DFT results

TS-1 of Si-Si bond breaking by the F⁻ anion in the silicon model cluster Si(OH)3-SiH2F in aqueous solution, 3 further explicit waters, etchant at 1 mol/L, associative path; at this point: Si-F forms by B3LYP-D4/C-PCM → Si–Si_LG distance (LG: leaving group) 2.335 Å, imaginary frequency (absolute value) 89 cm-1, Si-F distance (forming bond) 2.124 Å, attack angle relative to the bond to the leaving group 77 deg
third transition state in the aqueous cleavage of the Si-Si bond of SiF-Si at a corner of a ten-atom cage cut from silicon and capped with H, as on a (111) face (a cluster model of silicon) by water (helped by NH3), 3 further explicit waters, etchant at 1 mol/L, associative path; at this point: H transfer by B3LYP-D4/C-PCM → Si–Si_LG distance (LG: leaving group) 4.090 Å, imaginary frequency (absolute value) 775 cm-1
second intermediate in the aqueous cleavage of the Si-Si bond of Si(NH2)3-SiH3 (a cluster model of silicon-rich nitride) by water, 3 further explicit waters, in pure water, associative path; at this point: with the bond broken and a new group on the center by B3LYP-D4/C-PCM → Si–Si_LG distance (LG: leaving group) 4.242 Å, d(Si–O) of the new bond 1.628 Å, new bond–leaving group bond angle 41 deg
the gas-phase oxidative addition NbCp(CO)3 + Si2H6 → Nb(SiH3)2Cp(CO)3 by ωB97X-D3(BJ) → distance between the formerly bonded Si atoms in the product 3.01 Å, product-state Si–Si bond order from Mayer analysis (bond broken in the reaction) 0.08, niobium–silicon separation, shorter new bond in the product 2.63 Å, MBO(Nb-Si), shorter new bond, product 0.84, product-state d(Nb–Si) for the longer new bond 2.70 Å, longer new Nb-Si bond in the product, Mayer bond order 0.77
first intermediate in the aqueous cleavage of the Si-Si bond of SiF3-SiH2PH2 (a cluster model of phosphorus-doped silicon) by F⁻, 3 further explicit waters, etchant at 1 mol/L, associative path; at this point: adduct by B3LYP-D4/C-PCM → Si–Si_LG distance (LG: leaving group) 2.342 Å
first intermediate in the aqueous cleavage of the Si-Si bond of SiH2-Si on an edge of a ten-atom cage cut from silicon and capped with H, as on a (100) face (a cluster model of silicon) by F⁻ with NH4⁺, 3 further explicit waters, etchant at 1 mol/L, its parts already together, associative path; at this point: adduct by B3LYP-D4/C-PCM → Si–Si_LG distance (LG: leaving group) 2.353 Å, d(Si–F) of the new bond 1.981 Å, new bond–leaving group bond angle 87 deg
the first transition state in the aqueous oxidation of the Si-Si bond of Si(SiH3)(OH)2-SiH3 (a cluster model of silicon) by HO2⁻, 6 further explicit waters, etchant at 1 mol/L, multistep oxidation; at this point: Si-O forms by B3LYP-D4/C-PCM → Si–Si_LG distance (LG: leaving group) 2.393 Å, imaginary frequency (absolute value) 92 cm-1, Si-O distance (forming bond) 2.179 Å, attack angle relative to the bond to the leaving group 178 deg
second intermediate in the aqueous cleavage of the Si-Si bond of Si(OH)3-SiH2PH2 (a cluster model of phosphorus-doped silicon) by HF2⁻, 3 further explicit waters, etchant at 1 mol/L, associative path; at this point: with the bond broken and a new group on the center by B3LYP-D4/C-PCM → Si–Si_LG distance (LG: leaving group) 5.106 Å, d(Si–F) of the new bond 1.612 Å, new bond–leaving group bond angle 124 deg
the second intermediate in the aqueous cleavage of the Si-Si bond of Si(OH)3-SiH2SiH3 (a cluster model of silicon) by F⁻, 3 further explicit waters, etchant at 1 mol/L, associative path; at this point: with the bond broken and a new group on the center by B3LYP-D4/C-PCM → Si–Si_LG distance (LG: leaving group) 4.047 Å, d(Si–F) of the new bond 1.616 Å, new bond–leaving group bond angle 155 deg
seventh transition state in the aqueous oxidation of the Si-Si bond of SiF3-SiF3 (a cluster model of silicon) by H2O2, 3 further explicit waters, etchant at 1 mol/L, multistep oxidation; at this point: 2 Si-O bonds form, Si-Si breaks, O-O breaks and H transfer by B3LYP-D4/C-PCM → Si–Si_LG distance (LG: leaving group) 2.466 Å, imaginary frequency (absolute value) 424 cm-1, Si-O distance (forming bond) 3.906 Å, attack angle relative to the bond to the leaving group 97 deg
intermediate in the aqueous oxidation of the Si-Si bond of SiF3-Si(GeH3)3 (a cluster model of SiGe) by HO2⁻, 3 further explicit waters, etchant at 1 mol/L, multistep oxidation; at this point: adduct by B3LYP-D4/C-PCM → Si–Si_LG distance (LG: leaving group) 2.366 Å, d(Si–O) of the new bond 1.767 Å, new bond–leaving group bond angle 85 deg
second transition state of HF2⁻-induced Si-Si bond cleavage in the Si cluster model Si(SiH3)(OH)2-SiH3 in aqueous solution, 2 further explicit waters, etchant at 1 mol/L, associative path; at this point: Si-Si breaks by B3LYP-D4/C-PCM → Si–Si_LG distance (LG: leaving group) 3.163 Å, imaginary frequency (absolute value) 78 cm-1
first transition state in the aqueous oxidation of the Si-Si bond of Si(OH)3-SiF3 (a cluster model of silicon) by peracetic acid, 3 further explicit waters, etchant at 1 mol/L, multistep oxidation; at this point: Si-O forms and H transfer by B3LYP-D4/C-PCM → Si–Si_LG distance (LG: leaving group) 2.346 Å, imaginary frequency (absolute value) 446 cm-1
intermediate in the aqueous oxidation of the Si-Si bond of SiH2F-SiH3 (a cluster model of silicon) by H2O2 with F⁻, 3 further explicit waters, etchant at 1 mol/L, its parts already together, multistep oxidation; at this point: adduct by B3LYP-D4/C-PCM → Si–Si_LG distance (LG: leaving group) 2.355 Å, d(Si–O) of the new bond 1.965 Å, new bond–leaving group bond angle 90 deg
first transition state in the aqueous oxidation of the Si-Si bond of SiH(OH)-SiH2 in the ring SiH(OH)(SiH2)5 (a cluster model of amorphous silicon) by H2O2, 3 further explicit waters, etchant at 1 mol/L, multistep oxidation; at this point: Si-O forms and 3 H transfers by B3LYP-D4/C-PCM → Si–Si_LG distance (LG: leaving group) 2.379 Å, imaginary frequency (absolute value) 610 cm-1, Si-O distance (forming bond) 1.906 Å, attack angle relative to the bond to the leaving group 82 deg
first transition state in the aqueous cleavage of the Si-Si bond of SiF3-Si(GeH3)3 (a cluster model of SiGe) by water, 3 further explicit waters, in pure water, associative path; at this point: Si-O forms and H transfer by B3LYP-D4/C-PCM → Si–Si_LG distance (LG: leaving group) 2.343 Å, imaginary frequency (absolute value) 208 cm-1, Si-O distance (forming bond) 2.248 Å, attack angle relative to the bond to the leaving group 178 deg